| crystal | functional | remark | shortest Rh-Rh distance [Å] |
|---|---|---|---|
| Σ43 (335)[1-10] symmetric tilt grain boundary in fcc Rh | r2SCAN | a lower structure may exist | 2.55 |